Simulation summary

| Compound | System | Method | Remark | Result |
|---|---|---|---|---|
| clean Ge(100)-p(2×2) with buckled dimers | N atom (bonded to 2 C and Ti; one of 2 alike) of intact adsorbed Ti(NMe2)4, θ = 0.78 nm⁻² | r²SCAN on r²SCAN+rVV10 geometries | less sure, as electrons probably drifted into a level that the hole pulls down | Bader charge of N (with the core hole, counting its charge) -1.18 e; adsorbate's gain of Bader electrons with the core hole (which overstates the charge transfer) 0.45 |
| single F-for-O substitution in an amorphous oxide with cation composition In:Ga:Zn = 1:4:1 | oxygen position formerly bound to two zinc atoms at 1.96 and 1.98 Å, gallium at 2.02 Å and indium at 2.17 Å | DD-PBE0 | a learned potential made the glass; not checked against measurements; one site in one model | Fermi level, counted upwards from the conduction band minimum, at which the ion takes two electrons and parts into a neutral O vacancy and a distant ion (charge +1) -0.17 eV |
| α-quartz SiO2(10-10) with a vicinal silanol density of 7.6 nm⁻² | etch step (*O)2Si(OH)2 + H2O(g) → (*O)Si(OH)3 + *OH (H2O breaking the Si-O back bond; once the site has reacted with 1 H2O), 1.31 nm² supercell | RPBE//r²SCAN+rVV10 | not checked against measurements | adsorption energy before reaction (negative if bound) -0.33 eV; reaction energy (from the separated reactants to the product) 0.37 eV; reaction energy (from the separated reactants to the product, at the best site found) 0.07 eV |
| amorphous In-Zn-O with In:Zn = 1:1 | Zn atom (bonded to 4 O; 3.65 Å from the defect) (the lower in shift of 2 such) at an O vacancy (charge 0; the missing O was bonded to 1 In and 2 Zn; nearest metals Zn at 1.4 Å, Zn at 1.7 Å, In at 1.9 Å, Zn at 3.4 Å and Zn at 3.5 Å) | r2SCAN meta-GGA | not checked against measurements; a learned potential made the glass; with the core hole its sign may differ | initial-state Zn 1s binding-energy shift (relative to its element's mean in the defect-free film) 0.00 eV; initial-state Zn 1s binding-energy shift (relative to the same atom without the defect) -0.04 eV |